First-principles data

orthorhombic BiTa7P (space group Amm2) / r2SCAN+rVV10 / formation energy 0.01 eV/atom
tetragonal Nb2S (space group P4/nmm) / DFT-r2SCAN / formation energy -0.77 eV/atom
NbPdZn2 (space group P4/mmm) / DFT-r2SCAN / formation energy -0.31 eV/atom
CoAs (space group P63/mmc) / r2SCAN+rVV10 / formation energy -0.19 eV/atom; vs experimental value: CoAs (CoP type, Pnma): formation enthalpy -0.295 eV/atom (298 K)